{"formula": "reaction ClO(g) + e⁻ → O⁺(g) + Cl⁻(g) + e⁻", "xc": "ωB97M-V//ωB97X-D3(BJ)", "remark": "not checked against measurements; unsure, as CCSD(T) disagrees", "E_th (thermochemical, 0 K) [eV]": 12.98}
{"formula": "the gas-phase dissociation RuCl2Br → RuCl2 + Br", "xc": "B2GP-PLYP-D3(BJ)//ωB97X-D3(BJ)", "remark": "not checked against measurements", "bond cleavage energy at 0 K [eV]": 2.01}
{"formula": "4H-SiC", "sg": "P63mc, hexagonal", "case": "substitutional In on the Si site (In_Si), 4H polytype, charge 0, spin 1/2, on the hexagonal site of Si, about C1 symmetry, nucleus: Si with 4 C at 1.86 to 1.90 Å, 1.86 Å from the atom with the most spin", "xc": "DD-PBE0 on HSE06 geometries", "remark": "the isotropic part lacks core polarization", "Si-29 contact hyperfine constant [MHz]": 22.8, "A_dip(²⁹Si) (A∥ = A_iso + 2A_dip) [MHz]": -2.41}
{"formula": "(-201) interface between twin-related β-Ga2O3 domains", "xc": "DFT-r2SCAN", "remark": "not checked against measurements", "work of separation of the interface [J m-2]": 1.90}
{"formula": "surface reaction HCOO_ads → CO2_ads + H_ads on single-crystal Cu(111)", "xc": "harmonic transition-state theory on optB88-vdW//rev-vdW-DF2", "remark": "the same calculation in rev-vdW-DF2 missed its lab check on barriers", "log10 of the forward rate coefficient in s⁻¹ at 200 °C": 3.0, "log10 of the forward rate coefficient in s⁻¹ at 300 °C": 4.9, "log10 of the forward rate coefficient in s⁻¹ at 400 °C": 6.2, "log10 of the reverse reaction rate per site in s⁻¹ at unit coverages and 300 °C": 4.6}
{"formula": "amorphous HfO2 with 6.7×10¹⁴ OH/cm²", "case": "reaction O-H* + Ru(cymene)(chd) → O-Ru(cymene)(chd·H)* (Ru(cymene)(chd) = (1,3-cyclohexadiene)(p-cymene)ruthenium), 1.19 nm² cell, gas at 10 Pa", "xc": "transition-state theory on rev-vdW-DF2//r2SCAN+rVV10", "remark": "this method missed its lab check on sticking probabilities; a lower path may exist; one patch of a glass that a learned potential made", "Arrhenius activation energy E_a with the adsorbed state as initial state, T = 250 °C [eV]": 0.99, "log10 of the forward rate constant from the adsorbed state (s⁻¹) at 250 °C": 2.4, "log10 of the reverse rate constant in s⁻¹ at 250 °C": 8.1, "log10 of the gross forward rate per site in s⁻¹ at 250 °C, not corrected for the reverse reaction": -1.9}
{"formula": "interstitial H at the coincidence interface of B20 CoSi(001) with TiN(001)", "case": "one solute atom per 0.77 nm², matched at 4:9 surface cells, rotated by 0°, TiN strained by -2.4% and -2.4%", "xc": "RPBE", "remark": "not checked against measurements; an idealized interface, with no sites tried inside the TiN; the interface was relaxed in a higher electronic state", "segregation energy for the energetically preferred site, interstitial solute in bulk CoSi as reference (negative = stable segregation) [eV]": -0.66}
{"formula": "the gas-phase dissociation InH(NEt2)⁻ → In(NEt2)⁻ + H", "xc": "ωB97M-V//ωB97X-D3(BJ)", "remark": "not checked against measurements", "reaction energy for dissociation at 0 K [eV]": 2.67}
{"formula": "non-crystalline InGaZnO4", "case": "O atom (bonded to 1 In, 1 Ga and 1 Zn; 3.44 Å from the defect) at an O vacancy holding one H (charge +1; as H on metal; the missing O was bonded to 3 In; nearest metals In at 2.0 Å, In at 2.1 Å, In at 2.3 Å, Zn at 3.1 Å and In at 3.1 Å)", "xc": "LAK on r2SCAN geometries", "remark": "such values missed their lab check; a learned potential made the glass", "¹⁷O QCC (C_Q) [MHz]": 4.80}
{"formula": "gas-phase atomization of AuO to Au + O", "xc": "PBE0-D3(BJ)//ωB97X-D3(BJ)", "remark": "not checked against measurements; includes a large, rough spin-orbit shift", "bond cleavage energy at 0 K [eV]": 2.20}
{"formula": "adsorbate-free Ge0.875Sn0.125(001)-(2×1) with its in-plane lattice constrained to that of Ge (−1.9%)", "case": "reaction GeH4(g) → GeH3* + H* (dissociative adsorption) at the two atoms of one dimer (bare Ge and bare Ge), 2.56 nm² cell", "xc": "transition-state theory on rev-vdW-DF2//r2SCAN+rVV10", "remark": "r2SCAN+rVV10 missed its lab check on barriers; one random arrangement of the alloy", "common logarithm of the barrier-crossing frequency per free site, in s⁻¹, from the gas at 1 Torr and 300 °C": -0.7, "common logarithm of the barrier-crossing frequency per free site, in s⁻¹, from the gas at 1 Torr and 400 °C": -0.1, "common logarithm of the barrier-crossing frequency per free site, in s⁻¹, from the gas at 1 Torr and 500 °C": 0.4, "log10 of the surface reaction rate constant in s⁻¹, starting from the adsorbed state, at 300 °C": 6.6, "log10 of the surface reaction rate constant in s⁻¹, starting from the adsorbed state, at 400 °C": 7.4, "log10 of the surface reaction rate constant in s⁻¹, starting from the adsorbed state, at 500 °C": 8.1}
{"formula": "zinc blende AlP", "case": "substitutional Be on the Al site (Be_Al), charge -1, no free-carrier scattering", "xc": "PBEsol (partly with r2SCAN force constants) + T-matrix and Boltzmann transport", "remark": "the same calculation in r2SCAN missed its lab check on dopants that give free carriers; the defect's scattering is probably a little low", "phononic thermal conductivity at 300 K with 1 × 10¹⁷ defects per cubic centimeter [W/m·K]": 82.6, "lattice thermal conductivity at 300 K for a defect concentration of 1 × 10¹⁸ cm⁻³ [W/m·K]": 82.4, "κ_lat(300 K) at a defect concentration of 1×10¹⁹ cm⁻³ [W/m·K]": 80.6, "lattice thermal conductivity (LTC) with 1 × 10^20 defects/cm^3 at T = 300 K [W/m·K]": 68.3, "lattice thermal conductivity (LTC) with 1 × 10^21 defects/cm^3 at T = 300 K [W/m·K]": 38.6}
{"formula": "gaseous RuClBr⁺", "case": "cation of: bromochlororuthenium", "xc": "ωB97M-V//ωB97X-D3(BJ)", "spin multiplicity of the ground state": 4}
{"formula": "H interstitial at the SiO2/Si0.5Ge0.5(001) interface (Si0.5Ge0.5 strained to Si)", "case": "5.6 Å into the amorphous SiO2 from interface 1, bonded to 1 O at charge +1, bonded to 1 Si at charge -1", "xc": "TASK", "remark": "one site in one model; a metastable level in HSE06; the same calculation in HSE06 missed its lab check", "(+1/0) charge transition level above the VBM of Si0.5Ge0.5 [eV]": 0.70}
{"formula": "adsorbed HCl on bare Rh(111)", "case": "coverage 1.01 per nm², intact", "xc": "rev-vdW-DF2", "remark": "the same calculation in r2SCAN+rVV10 missed its lab check; at best metastable, as a reacted form is lower in r2SCAN+rVV10", "adsorption energy, defined as E(adsorbate/surface) − E(surface) − E(free adsorbate) [eV]": -0.33}
{"formula": "interstitial H in amorphous In-Zn oxide (In:Zn = 1:2)", "case": "156-atom sample no. 2", "xc": "HISS", "remark": "a learned potential made the glass; not checked against measurements; corrected for the glass's own relaxation", "depth of the (+1/-1) level below the conduction band edge with each charge state at its most stable site and only the hydride counted at -1 [eV]": -0.81, "energy of the conduction band minimum relative to the (+1/-1) transition level, between each charge state's most favourable site [eV]": -0.45}
{"formula": "low quartz (SiO2)", "case": "Ir in an interstitial position (Ir_i), in its lowest form at each charge", "xc": "DFT-HSE06", "remark": "the supercell may bias an open shell's anisotropy; not checked against measurements", "dE_f/dε_∥ ((001) biaxial strain, tension positive, charge state +2, E_F = E_VBM) [meV/%]": -50, "strain derivative of the defect formation energy for uniaxial stress along [100] (tensile strain positive), charge state +2, E_F at the VBM, minimum over defect orientations [meV/%]": -53, "strain coefficient of the formation energy (tension positive) for uniaxial loading along [100] with free lateral relaxation, most positive over orientations, charge +2, Fermi level at E_V [meV/%]": -9}
{"formula": "ferroelectric LiNbO3", "sg": "R3c, rhombohedral", "case": "substitutional In on the Nb site (In_Nb), with the pure elements as reservoirs", "xc": "rev-vdW-DF2 with HSE06 band edges", "remark": "not checked against measurements", "formation energy (E_F = E_g/2) [eV]": 6.13, "q minimizing the formation energy E_f(q) at E_F = E_g/2 above the VBM [e]": -2}
{"formula": "BH* dissociation to B* and H* on the Ru(0001) surface", "xc": "rev-vdW-DF2", "remark": "this method missed its lab check", "forward barrier E_a,fwd, referenced to the adsorbed reactant [eV]": 0.29}
{"formula": "Zr(NMe2)4 adsorbed on bare Ir(111)", "case": "coverage 0.98 per nm², intact", "xc": "rev-vdW-DF2", "minimum Zr-Ir distance between adsorbate Zr and surface Ir [Å]": 2.88}
{"formula": "diamond cubic Si", "sg": "Fd-3m, cubic", "case": "N–Ge defect pair (N_Si–Ge_Si), in its lowest form at each charge", "xc": "DD-r2SCAN", "trap level E_t − E_v (+/0) [eV]": 0.20, "pressure coefficient of the (+1/0) transition level relative to the valence band maximum [meV/GPa]": 29, "pressure coefficient of E_C − ε(+1/0) [meV/GPa]": -46}
{"formula": "gas-phase electron-impact dissociative ionization SiH2F2 + e⁻ → H⁺ + SiHF2 + 2e⁻", "xc": "B2GP-PLYP-D3(BJ)//ωB97X-D3(BJ)", "remark": "not checked against measurements", "E_th (thermochemical, 0 K) [eV]": 17.58}
{"formula": "gaseous [NbCl5]2", "xc": "PBE0-D3(BJ)", "permanent dipole moment [D]": 0.00, "energy of the highest-lying occupied molecular orbital [eV]": -9.04, "calculated H-L gap [eV]": 4.43, "ZPE [kJ/mol]": 38.1, "standard molar entropy at 298 K [J/(mol K)]": 605, "strongest infrared absorption peak, harmonic wavenumber [cm⁻¹]": 427}
{"formula": "amorphous In-Ga-Zn oxide (In:Ga:Zn = 3:2:1)", "case": "O atom (bonded to 3 Ga; 2.39 Å from the defect) at an O vacancy holding one H (charge -1; as H on metal; the missing O was bonded to 2 In and 2 Ga; nearest metals In at 2.0 Å, In at 2.3 Å, Ga at 2.3 Å, Ga at 2.3 Å and In at 2.9 Å)", "xc": "HSE06 on r2SCAN geometries", "remark": "such values missed their lab check; a learned potential made the glass; it may ionize in a larger cell; metals trap two of the electrons, and in HSE06 such forms are almost never as stable as charge +1", "¹⁷O QCC (C_Q) [MHz]": 5.51}